FeCoGa (P-3m1, No. 164) by DFT (r2SCAN) => maximum local magnetic moment 2.96 μ_B, saturation magnetization 1.27 T, magnitude of the spin polarisation of the Fermi-level density of states 21 %, energy of the lowest non-ferromagnetic order relative to the ferromagnetic state 51 meV per magnetic atom
Pb2MoO4 (Pc, No. 7) by r2SCAN+U (remark: the magnetic order is undecided) => maximum local magnetic moment 1.13 μ_B, saturation magnetization 0.20 T